{"formula": "low quartz (silicon(IV) oxide)", "case": "H–vacancy defect pair (H_i–V_Si), C1 geometry, q = -3", "xc": "PBEsol at r²SCAN's lattice", "remark": "may depend on the cell's size and k-points", "H-O bond distance at the defect site [Å]": 1.105, "H···O distance from the defect H atom to the nearest acceptor it points toward [Å]": 1.338}
{"formula": "ZnSe (zinc monoselenide)", "sg": "F-43m", "case": "CTB on (111), rotational twin, under 2% in-plane biaxial compression, one boundary per 36 Å", "xc": "TASK on r²SCAN geometries", "remark": "not checked against measurements; a shift away from the gap comes only from the repetition", "calculated decrease in band gap [eV]": -0.003, "VBM shift relative to the perfect crystal [eV]": 0.002, "CBM shift relative to the perfect crystal [eV]": 0.005}
{"formula": "the reactant complex of the gas-phase reaction Ru(C2H5)Cp(CO)2 + Si(OH)(CH3)(OSiH3)2 → Ru(OSi(CH3)(OSiH3)2)Cp(CO)2 + C2H6", "case": "singlet; second reactant: a molecular model of a silanol beside a methyl; surface modeled: a low-k organosilicate", "xc": "PBE0-D3(BJ)//ωB97X-D3(BJ)", "remark": "not checked against measurements", "H_rel (298 K, separated reactants as zero) [kJ mol⁻¹]": -28.6}
{"formula": "the gas-phase abstraction IrCl(CO)3 + H → Ir(CO)3 + HCl", "xc": "CCSD(T)//ωB97X-D3(BJ)", "remark": "the same calculation in ωB97M-V missed its lab check on transition metals' reaction enthalpies; strong spin-orbit coupling is left out", "enthalpy of reaction at 298 K [kJ mol⁻¹]": -39.8}